Simulation summary

| formula | space group | system | theory | remark | theoretical gap between the highest occupied and lowest unoccupied levels [eV] |
|---|---|---|---|---|---|
| Pt₄S₄SeTe₃ | Cm, #8 | As dopant on a S site (site 1 of 3), 1/12 substitution | vdW-DF3-opt1 | - | 0.000 |
| Co2As2O7 | P1 | - | PBEsol | not the ground state | 0.060 |
| wurtz-stannite Cu₂CdSnS₄ | - | - | r2SCAN | - | 0.328 |
| In5NP4 | I-4 | neutral N-on-P antisite, 30-atom cell | PBEsol | - | 0.000 |
| Ag₂CdSiSe₄ | I4̄2m, #121 | Pt dopant on an Ag site, 1/8 substitution | HSE06 | - | 0.000 |
| In2GaPAs2 | Pm | neutral P-on-As antisite (site 1 of 4), 24-atom cell | PBEsol | - | 0.000 |
| In₃Ga₂P₂Sb₃ | C2, #5 | Zn dopant on a Ga site, 1/6 substitution | LDA | - | 0.000 |
| In₂GaN₃ | P31m, #157 | neutral Ga vacancy, 36-atom simulation cell | BLYP+D3 | - | 0.126 |